Q: What does HSE06 on r2SCAN geometries give for an O atom (bonded to 2 Ga and 2 Zn; 3.59 Å from the defect) at interstitial H (charge -1; as a hydroxyl; nearest metals Zn at 2.3 Å, Ga at 2.5 Å, Zn at 2.8 Å, Ga at 2.9 Å and Ga at 3.2 Å) in a-InGaZnO4 (remark: such values missed their lab check; a learned potential made the glass; it may ionize in a larger cell; metals trap two of the electrons, and in HSE06 such forms are almost never as stable as charge +1; includes a lasting rearrangement of the glass)?
A: The ¹⁷O quadrupole coupling C_Q (eQV_zz/h) is -2.92 MHz.